{"compound": "BrHORb₂", "space_group": "P2₁/m", "method": "r2SCAN meta-GGA", "mean electronic dielectric constant ε∞": 2.413, "long-wavelength refractive index n∞ averaged over polarisation directions": 1.553}
{"compound": "TlPbTeI", "space_group": "R3m", "method": "GGA-PBEsol", "remark": "doubtful", "mean electronic dielectric constant ε∞": 11.21, "long-wavelength refractive index n∞ averaged over polarisation directions": 3.349}